Computed values

crystal  symmetry  theory  atomic volume [Å³/atom]
hexagonal Ru₃W  P6₃/mmc, no. 194  DFT-r2SCAN  14.1